compound & system & method & remark & summed Bader charge over the original adsorbate atoms [e] & change in work function on adsorption (ΔΦ) [eV] \\
\hline
SbI$_{3}$ on clean Cu(111) & coverage 1.14 per nm², reacted: split into Sb (on Cu) and 3 × I (on Cu), 3 I-Sb bonds opened & r²SCAN+rVV10 & - & -0.83 & -0.19 \\
Cl$_{2}$ on a distorted clean cubic TaN(100) surface & coverage 0.65 per nm², reacted: split into 2 × Cl (on Ta), 1 Cl-Cl bond opened & r²SCAN+rVV10 & the thin slab distorts; the surface is metastable, as it has a lower form & -1.33 & 0.71 \\